DFT results

A Ga atom (bonded to 4 O; 3.14 Å from the defect) at interstitial H (charge -1; as a hydroxyl; nearest metals In at 2.6 Å, Zn at 2.7 Å, In at 2.7 Å, Ga at 3.0 Å and Ga at 3.1 Å) in low-density a-InGaZnO4 (ρ = 4.75 g/cm³) was studied in HSE06 on r²SCAN geometries (remark: such values missed their lab check; a learned potential made the glass; metals trap two of the electrons, and in HSE06 such forms are almost never as stable as charge +1), where its nuclear quadrupole coupling constant C_Q of ⁷¹Ga equals 29.1 MHz.